Within SevenNet-0 (machine-learned potential), In2NiS4 (space group Fd-3m, no. 227) (under uniaxial strain of -2.25% in the [111] direction, other dimensions fixed) is found to have an energy relative to the unstrained structure of 4.043 meV per atom and a uniaxial normal stress (compression negative) of -2.755 GPa. Within r2SCAN, ordered ZnS0.5Se0.5 (space group P3m1, no. 156) (ε_biax = +3% in the (0001) plane, all other strains zero) is found to have an energy relative to the unstrained structure of 18.67 meV per atom and an avg. in-plane stress (+ = tension) of 4.316 GPa. Within PBEsol, AlB2InSb4 (space group Cm, no. 8) ((001) in-plane biaxial strain of -3%) (remark: doubtful) is found to have an energy relative to the unstrained structure of 17.08 meV per atom. La3O6Y (space group Cm, no. 8) ((001) in-plane biaxial strain of +1%) was studied in PBEsol, where its energy relative to the unstrained structure equals 2.076 meV per atom and its avg. in-plane stress (+ = tension) equals 2.358 GPa. Within MEAM (force field), Fe15Co (space group Pm-3m) (+2% uniaxial strain along [001], other dimensions held) is found to have an energy relative to the unstrained structure of 3.321 meV per atom and a uniaxial normal stress (compression negative) of 4.448 GPa. zinc-blende CSn (space group F-43m, no. 216) (under uniaxial strain of +1.6% in the [110] direction, other dimensions fixed) was studied in BLYP, where its energy relative to the unstrained structure equals 2.915 meV per atom and its uniaxial normal stress (compression negative) equals 3.181 GPa. hexagonal-diamond Ge (space group P63/mmc, no. 194) ((0001) in-plane biaxial strain of +3.6%) was studied in GFN1-xTB (tight binding), where its energy relative to the unstrained structure equals 25.37 meV per atom and its avg. in-plane stress (+ = tension) equals 4.267 GPa. Within MEAM (force field), hcp Li (space group P63/mmc, no. 194) (uniaxial [11-20] strain of -1%) is found to have an energy relative to the unstrained structure of 0.095 meV per atom and a uniaxial normal stress (compression negative) of -0.146 GPa. Within SevenNet-0 (machine-learned potential), Nb7Zr (space group P2/m, no. 10) ((100) in-plane biaxial strain of -2.25%) is found to have an energy relative to the unstrained structure of 10.42 meV per atom and an avg. in-plane stress (+ = tension) of -4.415 GPa. AlAsBN (space group R3m, no. 160) ((0001) in-plane biaxial strain of -0.75%) was studied in CHGNet 0.3.0 (machine-learned potential), where its energy relative to the unstrained structure equals 0.635 meV per atom and its avg. in-plane stress (+ = tension) equals -1.043 GPa. Si8Ti3V (space group C222, no. 21) ((001) in-plane biaxial strain of +2%) was studied in CHGNet 0.3.0 (machine-learned potential), where its energy relative to the unstrained structure equals 5.170 meV per atom and its avg. in-plane stress (+ = tension) equals 2.783 GPa. Within GFN1-xTB (tight binding), ordered W0.25Mo0.75S2 (space group P-6m2, no. 187) ((0001) in-plane biaxial strain of -2.4%) (remark: doubtful: it relaxed to a cell whose proportions differ from the given one's by over 8%) is found to have an energy relative to the unstrained structure of 13.14 meV per atom and an avg. in-plane stress (+ = tension) of -5.235 GPa.